{"formula": "bare TiN(100)", "case": "C atom (bonded to O and 2 C, and to Ti of the surface) of intact adsorbed acetone, coverage 0.86 per nm²", "xc": "PBEsol ΔSCF on r2SCAN+rVV10 geometries", "remark": "not checked against measurements", "core-level C 1s binding-energy shift (relative to C bonded to O and 2 C in gaseous acetone, after adding the adsorbate-free surface's work function) [eV]": -5.98}
{"formula": "TMS-functionalized α-cristobalite SiO2(101) with 2.4 O-TMS and 2.4 OH per nm²", "case": "C atom (in C2HF3O2; bonded to 2 O and C, and to C of the surface) of reacted CF3COOH (turned into C3H4F3O2 (with CH3 from the slab, on Si)), adsorbed at an areal density of 0.61/nm²", "xc": "PBEsol ΔSCF on r2SCAN+rVV10 geometries", "remark": "not checked against measurements; one of several forms of this termination; other products may be lower", "C 1s core-level shift with respect to C bound to 2 O and another C in gaseous CF3COOH [eV]": -2.71}
{"formula": "Ir(111) with a quarter monolayer of O adsorbed at fcc hollows in a (2×2) pattern", "case": "C atom (in C10H10Co2O4; bonded to H, C and Co, and to Ir of the surface) of reacted dicobalt hexacarbonyl tert-butylacetylene (split into C10H10Co2O4 (on Ir), CO (on Ir and O) and CO2 (with O from the slab, with no bond to the surface)), adsorbed at an areal density of 0.98/nm²", "xc": "PBEsol ΔSCF on r2SCAN+rVV10 geometries", "remark": "not checked against measurements; other products may be lower", "core-level C 1s binding-energy shift (relative to C bonded to H, C and 2 Co in gaseous CCTBA, after adding the adsorbate-free surface's work function) [eV]": -1.36}
{"formula": "Al2O3(0001) (α phase, clean surface)", "case": "C atom (in C3H9Si; bonded to 3 H and Si; C-Si 1.85 Å; one of 2 alike) of the adsorbed product of the step SiMe3Cl → SiMe3* + Cl*, adsorbed at an areal density of 0.73/nm²", "xc": "PBEsol ΔSCF on r2SCAN+rVV10 geometries", "remark": "not checked against measurements; the product may have lower forms", "shift of the carbon 1s binding energy from that of carbon bonded to 3 H and one Si in trimethylsilyl chloride vapour [eV]": -1.76}
{"formula": "hydroxylated m-HfO2(-111) with terminal and bridging OH coverages of 2.3 and 2.3 nm⁻²", "case": "C atom (in C5H7O2; bonded to H and 2 C) of reacted acetylacetone (enol) (split into C5H7O2 (on Hf) and H (on O)), adsorbed at an areal density of 0.76/nm²", "xc": "PBEsol ΔSCF on r2SCAN+rVV10 geometries", "remark": "not checked against measurements; other products may be lower", "BE(C 1s) − BE(C 1s of C bonded to H and 2 C in Hacac gas) [eV]": -0.66}
{"formula": "bare CoSi2(111), ending in a Si-Co-Si trilayer", "case": "C atom (bonded to O and 2 C, and to Si of the surface) of intact adsorbed acetone, coverage 0.91 per nm²", "xc": "PBEsol ΔSCF on r2SCAN+rVV10 geometries", "remark": "not checked against measurements; a bond of the surface opens", "core-level C 1s binding-energy shift (relative to C bonded to O and 2 C in gaseous acetone, after adding the adsorbate-free surface's work function) [eV]": -3.24}
{"formula": "pristine ruthenium (0001) substrate", "case": "C atom (in C6H18N3Sn; bonded to 3 H and N; one of 6 alike) of reacted Sn(NMe2)4 (split into C6H18N3Sn (on Ru) and C2H6N (on Ru)), adsorbed at an areal density of 0.99/nm²", "xc": "PBEsol ΔSCF on r2SCAN+rVV10 geometries", "remark": "not checked against measurements; other products may be lower", "C 1s binding energy shift with respect to C bound to 3 H and one N in gas-phase TDMASn after adding the work function of the adsorbate-free surface [eV]": -0.55}
{"formula": "bare Mo(110)", "case": "C atom (in CH3; bonded to 3 H, and to 3 Mo of the surface; one of 2 alike) of reacted GaMe3 (split into CH3Ga (on Mo) and 2 × CH3 (on Mo)), coverage 0.89 per nm²", "xc": "r2SCAN ΔSCF on r2SCAN+rVV10 geometries", "remark": "not checked against measurements; other products may be lower", "C 1s core-level shift relative to C bonded to 3 H and Ga in gas-phase GaMe3, with the work function of the adsorbate-free surface added [eV]": -0.82, "initial-state part of the C 1s shift (relative to C bonded to 3 H and Ga in gaseous GaMe3, after adding the adsorbate-free surface's work function) [eV]": 2.23, "final-state (screening) part of the C 1s shift (relative to C bonded to 3 H and Ga in gaseous GaMe3, after adding the adsorbate-free surface's work function) [eV]": -3.05}
{"formula": "4H-CSi", "case": "C vacancy defect, 4H polytype, charge -2, on the C site with 4 Si at 1.89 Å, atom: C with 4 Si at 1.85 to 2.14 Å, 3.0 Å from the defect", "xc": "r2SCAN ΔSCF", "remark": "such values missed their lab check", "C 1s core-level shift relative to the same site in the perfect crystal [eV]": -1.33, "C 1s core-level shift with respect to the site-averaged pristine bulk value [eV]": -1.31, "initial-state component of the carbon 1s XPS chemical shift, referenced to the same crystallographic site in the defect-free host [eV]": -1.08, "final-state contribution to the C 1s core-level shift relative to the same site in the perfect crystal [eV]": -0.25}
{"formula": "monoclinic ZrO2(-111) hydroxylated to 4.5 bridged OH groups/nm²", "case": "C atom (in C2F3O2; bonded to 2 O and C) of reacted CF3COOH (split into C2F3O2 (on Zr) and H (on O)), adsorbed at an areal density of 0.75/nm²", "xc": "r2SCAN ΔSCF on r2SCAN+rVV10 geometries", "remark": "not checked against measurements; other products may be lower; less sure, as electrons probably drifted into a level that the hole pulls down", "C 1s core-level shift with respect to C bound to 2 O and another C in gaseous CF3COOH [eV]": -2.46, "relaxation contribution to the C 1s chemical shift, referenced to carbon bonded to 2 O and one C in the free CF3COOH molecule [eV]": -1.93}
{"formula": "Si(100)-(2×1):H,OH with one of each on every dimer and all OH along the same edge of the row", "case": "C atom (bonded to 3 H and C; one of 3 alike) of intact adsorbed GaEt3, adsorbed at an areal density of 0.85/nm²", "xc": "PBEsol ΔSCF on r2SCAN+rVV10 geometries", "remark": "not checked against measurements", "ΔBE(C 1s) vs. C bonded to 3 H and C in GaEt3(g) [eV]": -1.57}
{"formula": "bare C54-TiSi2(001)", "case": "C atom (in C4H10Ga; bonded to 3 H and C; one of 2 alike) of reacted GaEt3 (split into C4H10Ga (on Si and Ti) and C2H5 (on Si and Ti)), coverage 0.64 per nm²", "xc": "r2SCAN ΔSCF on r2SCAN+rVV10 geometries", "remark": "not checked against measurements; the thin slab distorts; the surface is metastable, as it has a lower form; other products may be lower", "C 1s binding energy shift relative to C bonded to 3 H and C in gas-phase triethylgallium, after adding the work function of the adsorbate-free surface [eV]": -1.27, "initial-state part of the C 1s shift (relative to C bonded to 3 H and C in gaseous GaEt3, after adding the adsorbate-free surface's work function) [eV]": 0.61, "final-state (screening) part of the C 1s shift (relative to C bonded to 3 H and C in gaseous GaEt3, after adding the adsorbate-free surface's work function) [eV]": -1.88}
{"formula": "pristine aluminum (111) substrate", "case": "C atom (in C2H6In; bonded to 3 H and In; one of 2 alike) of reacted InMe3 (split into C2H6In (on Al) and CH3 (on Al)), adsorbed at an areal density of 0.91/nm²", "xc": "PBEsol ΔSCF on r2SCAN+rVV10 geometries", "remark": "not checked against measurements; other products may be lower", "C 1s core-level shift (CLS) referenced to C with 3 H and one In as bonded neighbors in the free TMIn molecule, corrected by adding the work function of the adsorbate-free surface [eV]": -1.91}
{"formula": "amorphous InGaZnO4 with 6.9 OH per nm²", "case": "C atom (in C6H17N2OZr; bonded to 2 H, N and C; one of 2 alike) of the adsorbed product of the step O-Zr(NEtMe)3* + H2O → O-Zr(NEtMe)2(OH)* + HNEtMe (earlier: Zr(NEtMe)4 binds at O-H and loses NEtMe as HNEtMe), coverage 0.86 per nm²", "xc": "r2SCAN ΔSCF on r2SCAN+rVV10 geometries", "remark": "not checked against measurements; one small patch, and a learned potential made the glass; the surface is metastable, as it has a lower form; the product may have lower forms", "core-level C 1s binding-energy shift (relative to C bonded to 2 H, N and C in gaseous Zr(NEtMe)4) [eV]": -0.25, "initial-state part of the C 1s shift (relative to C bonded to 2 H, N and C in gaseous Zr(NEtMe)4) [eV]": 0.47, "final-state (screening) part of the C 1s shift (relative to C bonded to 2 H, N and C in gaseous Zr(NEtMe)4) [eV]": -0.72}
{"formula": "wurtzite AlN", "sg": "P63mc, #186", "case": "C interstitial, charge +4, atom: C with 3 N at 1.38 Å and 3 Al at 2.20 Å, part of the defect", "xc": "PBEsol ΔSCF on r2SCAN geometries", "remark": "such values missed their lab check; less sure, as charge may have moved towards the hole", "C 1s XPS chemical shift vs. C on the N site (q = -1) [eV]": 10.33}
{"formula": "pristine copper (111) substrate", "case": "C atom (bonded to 2 H, C and S) of intact adsorbed BuSH, adsorbed at an areal density of 1.14/nm²", "xc": "RPBE ΔSCF on r2SCAN+rVV10 geometries", "remark": "not checked against measurements", "core-level C 1s binding-energy shift (relative to C bonded to 2 H, C and S in gaseous BuSH, after adding the adsorbate-free surface's work function) [eV]": -1.28}
{"formula": "monoclinic Ga2O3", "case": "C–H defect pair (C_O–H_i), charge +3, on the O site with 3 Ga at 1.84 to 1.94 Å, atom: C with 1 H at 1.09 Å, 2 O at 1.46 Å and 1 Ga at 2.00 Å, part of the defect", "xc": "r2SCAN ΔSCF", "remark": "such values missed their lab check; less sure, as charge may have moved towards the hole", "C 1s XPS chemical shift vs. interstitial C (q = +4) [eV]": -4.24, "final-state component of the C 1s CLS (vs. C_i with q = +4) [eV]": -0.34}
{"formula": "bare Co(0001)", "case": "C atom (in C4H10Al; bonded to 2 H, C and Al; C-C 1.53 Å, C-Al 1.98 Å) of reacted AlEt3 (split into C4H10Al (on Co) and C2H5 (on Co)), coverage 1.19 per nm²", "xc": "PBEsol ΔSCF on r2SCAN+rVV10 geometries", "remark": "not checked against measurements; other products may be lower; the hole is probably overscreened in this small cell", "core-level C 1s binding-energy shift (relative to C bonded to 2 H, C and Al in gaseous AlEt3, after adding the adsorbate-free surface's work function) [eV]": -0.77}
{"formula": "C", "sg": "Fd-3m", "case": "interstitial C, charge -2, atom: C with 4 C at 1.33 to 1.60 Å, part of the defect", "xc": "HSE06 ΔSCF on r2SCAN geometries", "remark": "such values missed their lab check", "C 1s binding energy shift with respect to the pristine bulk [eV]": -4.16}
{"formula": "pristine tungsten (110) substrate", "case": "C atom (bonded to H, C and S, and to W of the surface; one of 2 alike) of intact adsorbed thiophene, adsorbed at an areal density of 0.88/nm²", "xc": "RPBE ΔSCF on r2SCAN+rVV10 geometries", "remark": "not checked against measurements; at best metastable, as a reacted form is lower", "core-level C 1s binding-energy shift (relative to C bonded to H, C and S in gaseous thiophene, after adding the adsorbate-free surface's work function) [eV]": -1.81}